With r2SCAN+rVV10, we obtain for Cl/Ru(0001) with 11.9 Cl atoms nm⁻² adsorbed on the originally clean surface (0.76 nm² cell) (remark: this method missed its lab check on level shifts) a work function of 5.82 eV and a change in work function from the unmodified surface of 0.74 eV.
Calculations on a free-standing (110) slab, 0.8 nm thick, of CoAl (Pm-3m, No. 221) (4 atomic layers, with 8.9 N atoms/nm² adsorbed in an ordered layer on the top face) with r2SCAN on rescaled PBEsol geometries (remark: this method missed its lab check on elements' work functions) yield a work function (mean of the top and bottom faces) of 5.21 eV.
Calculations on SiH3 on CoSi2(110) with mixed Co/Si termination (1.21 nm² cell) with rev-vdW-DF2 yield a work function (4.1 per nm²) of 4.49 eV, a mean Bader charge per adsorbate (4.1 per nm²) of -0.01 e, a work function (4.9 per nm²) of 4.45 eV, a mean Bader charge per adsorbate (4.9 per nm²) of -0.02 e, a work function (5.8 per nm²) of 4.73 eV and a mean Bader charge per adsorbate (5.8 per nm²) of 0.00 e.
Calculations on a full inhibitor layer of pinacolborane (bound by HBpin → BC6H12O2* + ½ H2) on bare Cu(111) slab (1.48 nm² cell, 2.7 molecules per nm²) with r2SCAN+rVV10 yield a work function of 2.94 eV.
Calculations on CH3O on CoSi(100) with mixed Co/Si termination (1.17 nm² cell) with rev-vdW-DF2 yield a work function (6.0 per nm²) of 3.62 eV and a mean Bader charge per adsorbate (6.0 per nm²) of -0.78 e.
With r2SCAN+rVV10, we obtain for pseudomorphic V on Nb(100) (3 monolayers) a work function of 3.74 eV, a shortest distance from the first layer to substrate Nb of 2.77 Å, a Bader charge per atom of the first layer of 0.22 e, a magnitude of the top layer's Hirshfeld spin moment per atom of 2.18 μB and a top layer's d-band centre relative to the Fermi level of 0.97 eV.
Calculations on Mo(110), with half a layer of O in threefold hollows (2×1), after adsorbing 7.2 F per nm² (1.12 nm² cell) with r2SCAN+rVV10 (remark: a rebuilt layer, which a real surface needn't reach; this method missed its lab check on level shifts) yield a work function of 5.94 eV and a change in work function from the unmodified surface of 0.77 eV.
With RPBE on rescaled r2SCAN geometries, we obtain for a freestanding 0.8-nm-diameter nanowire oriented along the [010] direction of NiSi (Pnma, No. 62) (14 atoms per repeat, as Ni7Si7) (remark: this method missed its lab check on elements' work functions; partly reconstructed from the ideal cut) a work function of 4.43 eV.
With rev-vdW-DF2, we obtain for one Ir atom on free-standing pristine monolayer 1H-NbS2 (where it lands, in a periodic sheet of 48 atoms) a work function (on the atom's side) of 5.97 eV.
Calculations on pseudomorphic Cu on fcc Co(100) (3 monolayers) with r2SCAN+rVV10 yield a work function of 4.66 eV, a shortest distance from the first layer to substrate Co of 2.54 Å, a Bader charge per atom of the first layer of -0.05 e, a magnitude of the top layer's Hirshfeld spin moment per atom of 0.00 μB and a top layer's d-band centre relative to the Fermi level of -2.52 eV.
With r2SCAN+rVV10, we obtain for Ta lattice-matched in-plane to an V(100) substrate (1 monolayer) (remark: the slab's magnetism may be an artefact) a work function of 4.61 eV, a shortest distance from the first layer to substrate V of 2.65 Å, a Bader charge per atom of the first layer of -0.32 e, a magnitude of the top layer's Hirshfeld spin moment per atom of 0.00 μB and a top layer's d-band centre relative to the Fermi level of 0.84 eV.
Calculations on a free-standing (0001) slab, 2.39 nm thick, of MoP (P-6m2, No. 187) (15 atomic layers, both faces Mo-terminated) with RPBE on rescaled r2SCAN geometries (remark: this method missed its lab check on elements' work functions) yield a work function of 3.92 eV.
Calculations on F/W(110) with 28.3 F atoms nm⁻² adsorbed on the originally clean surface (0.85 nm² cell) with RPBE//r2SCAN+rVV10 (remark: a rebuilt layer, which a real surface needn't reach; r2SCAN+rVV10 missed its lab check on level shifts) yield a work function of 5.28 eV and a change in work function from the unmodified surface of 0.63 eV.
With rev-vdW-DF2, we obtain for Ru adatom on a free-standing 1H-NbS2 monolayer containing a single top-layer S vacancy (where it lands from above, in a periodic sheet of 47 atoms) a work function (on the atom's side) of 5.93 eV.
With RPBE on rescaled r2SCAN geometries, we obtain for a free-standing (101) slab, 0.37 nm thick, of Mo2N (I4_1/amd, No. 141) (6 atomic layers, both faces Mo-terminated and cut 0.94 Å above the next Mo/N layer) (remark: this method missed its lab check on elements' work functions) a work function of 3.59 eV.
With PBEsol on rescaled r2SCAN geometries, we obtain for a free-standing (010) slab, 1.85 nm thick, of TiSi2 (Fddd, No. 70) (with a the shortest axis and c the longest, 27 atomic layers, both faces Si-terminated and cut 0.72 Å above the next Ti layer) (remark: this method missed its lab check on elements' work functions) a work function of 4.51 eV.
Calculations on a free-standing 0.8 nm diameter [110] nanowire of PtAl (P213) (24 atoms per repeat, as Al12Pt12) with r2SCAN (remark: this method missed its lab check on elements' work functions) yield a work function of 4.70 eV.
Calculations on a free-standing (100) slab, 1.02 nm thick, of Al3Sc (Pm-3m, No. 221) (5 atomic layers, both faces Al-terminated, with 6 N atoms/nm² adsorbed in an ordered layer on the top face) with PBEsol on rescaled r2SCAN geometries (remark: this method missed its lab check on elements' work functions) yield a work function (mean of the top and bottom faces) of 4.32 eV.
With r2SCAN, we obtain for a freestanding 0.45-nm-diameter nanowire oriented along the [001] direction of Ru2Si (Pnma, No. 62) (9 atoms per repeat, as Ru6Si3) (remark: this method missed its lab check on elements' work functions; partly reconstructed from the ideal cut; magnetic here, unlike the bulk, perhaps spuriously; counted from a Fermi level inside its gap) a work function of 4.28 eV.
With PBEsol on rescaled r2SCAN geometries, we obtain for a freestanding 0.8-nm-diameter nanowire oriented along the [110] direction of RhAl (Pm-3m, No. 221) (16 atoms per repeat, as Al8Rh8) (remark: this method missed its lab check on elements' work functions) a work function of 4.31 eV.
Calculations on the CO(ads) layer on MoSi2(110) (tetragonal phase, Mo/Si-term.) (1.25 nm² cell) with rev-vdW-DF2 yield a work function (6.4 per nm²) of 5.86 eV, a mean Bader charge per adsorbate (6.4 per nm²) of -0.35 e, a work function (8.0 per nm²) of 5.67 eV, a mean Bader charge per adsorbate (8.0 per nm²) of -0.37 e, a work function (11.2 per nm²) of 5.58 eV and a mean Bader charge per adsorbate (11.2 per nm²) of -0.40 e.
With RPBE//r2SCAN+rVV10, we obtain for F/Al(110) with 6.7 F atoms nm⁻² adsorbed on the originally clean surface (0.90 nm² cell) (remark: a rebuilt layer, which a real surface needn't reach; r2SCAN+rVV10 missed its lab check on level shifts) a work function of 4.95 eV and a change in work function from the unmodified surface of 0.92 eV.
With r2SCAN+rVV10, we obtain for a single Rh atom on freestanding graphene with a double vacancy (where it lands, in a periodic sheet of 70 atoms) a work function (on the atom's side) of 4.24 eV.
With RPBE on rescaled r2SCAN geometries, we obtain for a freestanding 0.79-nm-diameter nanowire oriented along the [100] direction of Al3Ti (I4/mmm, No. 139) (D022 structure, 12 atoms per repeat, as Al9Ti3) (remark: this method missed its lab check on elements' work functions) a work function of 3.74 eV.
With r2SCAN+rVV10, we obtain for Ag lattice-matched in-plane to an Hf(0001) substrate (2 monolayers) (remark: the slab's magnetism may be an artefact) a work function of 4.29 eV, a shortest distance from the first layer to substrate Hf of 2.97 Å, a magnitude of the top layer's Hirshfeld spin moment per atom of 0.00 μB and a top layer's d-band centre relative to the Fermi level of -4.10 eV.
With rev-vdW-DF2, we obtain for Si-terminated HfSi(210) (unit cell with b < c < a) with an adsorbed layer of NH3 (1.07 nm² cell) a work function (6.5 per nm²) of 2.12 eV, a mean Bader charge per adsorbate (6.5 per nm²) of -0.09 e, a work function (7.5 per nm²) of 2.17 eV and a mean Bader charge per adsorbate (7.5 per nm²) of -0.10 e.
Calculations on pseudomorphic Ir on Re(0001) (1 monolayer) with r2SCAN+rVV10 yield a work function of 4.96 eV, a shortest distance from the first layer to substrate Re of 2.63 Å, a Bader charge per atom of the first layer of -0.32 e, a magnitude of the top layer's Hirshfeld spin moment per atom of 0.00 μB and a top layer's d-band centre relative to the Fermi level of -2.44 eV.
Calculations on W lattice-matched in-plane to an Pd(111) substrate (2 monolayers) with r2SCAN+rVV10 (remark: the slab's magnetism may be an artefact) yield a work function of 5.42 eV, a shortest distance from the first layer to substrate Pd of 2.71 Å, a Bader charge per atom of the first layer of 0.33 e, a magnitude of the top layer's Hirshfeld spin moment per atom of 0.01 μB and a top layer's d-band centre relative to the Fermi level of 0.20 eV.
With r2SCAN+rVV10, we obtain for pseudomorphic Mg/ZrN(100) with a clean substrate surface (3 monolayers) a work function of 3.66 eV, a shortest distance from the first layer to substrate N of 2.20 Å and a magnitude of the top layer's Hirshfeld spin moment per atom of 0.00 μB.
Calculations on an atomic C overlayer on Si-terminated RhSi(011) in the MnP structure, with axes b < a < c (1.58 nm² cell) with rev-vdW-DF2 yield a work function (0.6 per nm²) of 4.93 eV, a mean Bader charge per adsorbate (0.6 per nm²) of -1.67 e, a work function (2.5 per nm²) of 5.15 eV and a mean Bader charge per adsorbate (2.5 per nm²) of -1.68 e.
With r2SCAN+rVV10, we obtain for Pt lattice-matched in-plane to an Fe(100) substrate (1 monolayer) a work function of 5.02 eV, a shortest distance from the first layer to substrate Fe of 2.54 Å, a Bader charge per atom of the first layer of -0.54 e, a magnitude of the top layer's Hirshfeld spin moment per atom of 0.59 μB and a top layer's d-band centre relative to the Fermi level of -2.80 eV.
Calculations on a pseudomorphic Nb overlayer on bare θ-TaN(0001)-Ta (1 monolayer) with r2SCAN+rVV10 (remark: the slab's magnetism may be an artefact) yield a work function of 4.88 eV, a shortest distance from the first layer to substrate Ta of 2.80 Å, a Bader charge per atom of the first layer of 0.00 e, a magnitude of the top layer's Hirshfeld spin moment per atom of 0.00 μB and a top layer's d-band centre relative to the Fermi level of 0.91 eV.